DFT results

PbNd2Si2Se8 in C2/c / r²SCAN+rVV10 / E_form: -1.21 eV atom⁻¹
tetragonal LaAg₂Si₂ in I4/mmm, no. 139 / DFT (r2SCAN) / E_form: -0.49 eV atom⁻¹
hexagonal LuCuO₂ in P6₃/mmc, no. 194 / DFT (r2SCAN) / E_form: -2.58 eV atom⁻¹
rhombohedral Sr₃CoIrO₆ in R3̄c, no. 167 / DFT (r2SCAN) / E_form: -2.19 eV atom⁻¹
AgMg2InS4 in Pmn21 / DFT (r2SCAN) / E_form: -1.11 eV atom⁻¹
trigonal dihafnium sulfide in P3̄m1, no. 164 / DFT (r2SCAN) / E_form: -1.14 eV atom⁻¹
orthorhombic NaTiF₄ in Pbcn, no. 60 / r²SCAN+U / E_form: -3.50 eV atom⁻¹
trigonal Bi₄MgTe₇ in P3̄m1, no. 164 / r²SCAN+rVV10 / E_form: -0.39 eV atom⁻¹
orthorhombic Ca₃Pd₂Ga₂ in Pbcm, no. 57 / DFT (r2SCAN) / E_form: -0.74 eV atom⁻¹
tetragonal ordered Mg₀.₂Cd₀.₈S in I4̄, no. 82 / r²SCAN+rVV10 / E_form: -0.96 eV atom⁻¹
tetragonal Ba₃Sn₂ in P4₃2₁2, no. 96 / DFT (r2SCAN) / E_form: -0.80 eV atom⁻¹
monoclinic praseodymium pentaphosphide in P2₁/m, no. 11 / DFT (r2SCAN) / E_form: -0.66 eV atom⁻¹
tetragonal SrTiN₂ in P4/nmm, no. 129 / hybrid DFT (HSE06) / E_form: -1.46 eV atom⁻¹
Au3AsSe4 in Pmn21 / r²SCAN+rVV10 / E_form: 0.04 eV atom⁻¹
cubic Ca₆SnO₈ in Fm3̄m, no. 225 / r²SCANh / E_form: -2.98 eV atom⁻¹
tetragonal Zr₂Au in I4/mmm, no. 139 / DFT (r2SCAN) / E_form: -0.45 eV atom⁻¹
monoclinic cesium ozonide in P2₁/c, no. 14 / DFT (r2SCAN) / E_form: -0.67 eV atom⁻¹
tetragonal YCo₉Si₂ in I4₁/amd, no. 141 / DFT (r2SCAN) / E_form: -0.22 eV atom⁻¹
tetragonal Al₃Bi₂Te in I4/mmm, no. 139 / r²SCAN+rVV10 / E_form: 0.05 eV atom⁻¹
tetragonal MgNi₄As₂ in P4₂/mnm, no. 136 / DFT (PBEsol) / E_form: -0.36 eV atom⁻¹
orthorhombic barium metaniobate in C222₁, no. 20 / r²SCANh / E_form: -3.13 eV atom⁻¹
rhombohedral Y₃MgRh₄ in R3̄m, no. 166 / DFT (r2SCAN) / E_form: -0.80 eV atom⁻¹
triclinic SrLa₂Bi₂Mg₃O₁₂ in P1, no. 1 / r²SCANh / E_form: -2.47 eV atom⁻¹
Lu2V2O7 in P-1 / r²SCAN+U / E_form: -3.15 eV atom⁻¹